First-principles data

DFT (PBE) run on intermetallic Fe5Co3 [#65] finished: longest distance from Fe to its first shell of neighbours = 2.473 Å
SevenNet-l3i5 (machine-learned potential) run on barium calcium zirconium oxide BaCaZr2O6 [#6] (remark: without LO-TO splitting) finished: highest zone-center phonon = 767 cm-1
r2SCAN meta-GGA run on SiGe [#194] finished: mean Fermi velocity = 12.21 10⁵ m/s
optB88-vdW run on TiTaSi [Ima2] finished: density of states within about 0.2 eV of the Fermi level = 0.607 states/eV per atom